| Compound | Method | Remark | Result |
|---|---|---|---|
| grain-boundary diffusion of F along the Σ11 (113)[1-10] symmetric tilt boundary of fcc Ir | r2SCAN | this method missed its lab check | E_a along [1-10], with any defect formation energy included 2.78 eV; E_a along [33-2], with any defect formation energy included 3.53 eV; activation energy in the easiest direction minus the bulk value -0.16 eV; Q_gb,min − Q_bulk + E_seg -1.39 eV |
| Pd diffusion in bulk hcp Ru | r2SCAN | this method missed its lab check | activation energy for diffusion (including any defect formation energy) 4.98 eV |
| H diffusion along the Σ17 (410)[001] symmetric tilt grain boundary in fcc Cu | r2SCAN | this method missed its lab check | E_a along [001], with any defect formation energy included 0.16 eV; E_a along [1-40], with any defect formation energy included 0.55 eV; activation energy in the easiest direction minus the bulk value -0.20 eV; Q_gb,min − Q_bulk + E_seg -0.47 eV |
| F diffusion along the fcc-Rh (001) Σ5 twist grain boundary | r2SCAN | this method missed its lab check | E_a along [310], with any defect formation energy included 1.52 eV; E_a along [-130], with any defect formation energy included 1.52 eV; activation energy in the easiest direction minus the bulk value -0.94 eV; Q_gb,min − Q_bulk + E_seg -2.31 eV |
| intergranular diffusion of Ti along the Σ13 (431)[-111] symmetric tilt grain boundary of bcc Mo | r2SCAN | this method missed its lab check | E_a along [-111], with any defect formation energy included 3.14 eV; E_a along [2-57], with any defect formation energy included 3.20 eV; activation energy in the easiest direction minus the bulk value -1.42 eV; Q_gb,min − Q_bulk + E_seg -1.46 eV |